{"compound": "aragonite-type PbCO3", "method": "DFT-r2SCAN", "electron occupation of the 2p subshell per oxygen atom": 4.7, "DOS-weighted average of E − E_VBM over occupied O 2p states [eV]": -3.13}
{"compound": "monoclinic PaAc2Rb3Te6", "space_group": "C2/m", "method": "r²SCAN+rVV10", "electron occupation of the 4p subshell per rubidium atom": 6.0, "centroid of the occupied Rb 4p PDOS (EF = 0) [eV]": -12.77, "electron occupation of the 6d subshell per actinium atom": 1.9, "electron occupation of the 5f subshell per actinium atom": 0.4, "centroid of the occupied Ac 5f PDOS (EF = 0) [eV]": -3.86, "electron occupation of the 6d subshell per protactinium atom": 2.1}
{"compound": "monoclinic AuAg8Pt2", "space_group": "C2/m", "method": "DFT-r2SCAN", "electron occupation of the 5d subshell per platinum atom": 9.3, "centroid of the occupied Pt 5d PDOS (EF = 0) [eV]": -2.38, "electron occupation of the 4d subshell per silver atom": 9.9, "centroid of the occupied Ag 4d PDOS (EF = 0) [eV]": -4.63, "electron occupation of the 5d subshell per gold atom": 9.8, "centroid of the occupied Au 5d PDOS (EF = 0) [eV]": -4.34}
{"compound": "Fr2TlEuF6", "space_group": "Fm-3m", "method": "DFT-r2SCAN", "electron occupation of the 4f subshell per europium atom": 6.2, "DOS-weighted average of E − E_VBM over occupied Eu 4f states [eV]": -0.89, "electron occupation of the 2p subshell per fluorine atom": 5.6, "DOS-weighted average of E − E_VBM over occupied F 2p states [eV]": -3.08}